Within PBE+D3(BJ), Hf2Sn2Se3S5 in P1 is found to have a cell length a of 3.692 Å, a b of 6.384 Å and a unit cell dimension c of 12.49 Å.